DFT results

Task: estimate the HISS+SOC result for intermetallic Ca2Rh (I4/mcm).
Answer: theoretical band gap 0.0 eV

Q: What does BEEF-vdW give for Ba3OS2 (P-3m1)?
A: The theoretical band gap is 2.3 eV.

Task: estimate the PET-OMAD-S (machine-learned potential) result for AsGa2Sb (Cm).
Answer: cell volume per atom 26 Å³/atom

Task: estimate the r2SCAN+D3(BJ) result for AlPSSe3 (P1) (remark: without LO-TO splitting).
Answer: highest-frequency Γ mode without LO–TO splitting 512 cm-1

Task: estimate the DFT-PBEsol result for the osmium bismuth antimonide OsBiSb (Pmn2_1) (remark: doubtful: the gap is so narrow that the bands may be inverted).
Answer: effective mass of electrons 0.71 m_e

Experimentally, Na3Sb (hexagonal, P63/mmc) has a band gap of 1.1 eV (n-type photocathode).
Q: What does GW (G0W0 from HSE06) give for Na3As-type sodium antimonide (under 2 GPa)?
A: The theoretical band gap is 1.7 eV.

Q: What does r2SCAN-L give for intermetallic TaCuZn2 (P4/mmm)?
A: The electronic density of states near the Fermi level (within about 0.2 eV) is 0.379 states/eV per atom and the ⟨v_F⟩ is 6.551 10⁵ m/s.

In experiments on Cu2ZnSiTe4 (stannite, I-42m) at ambient pressure, the band gap is 1.47 eV (300 K, direct).
Task: estimate the evGW0@r2SCAN result for stannite Cu2ZnSiTe4 (I-42m) (at 6 GPa).
Answer: theoretical direct gap E_g,dir 1.214 eV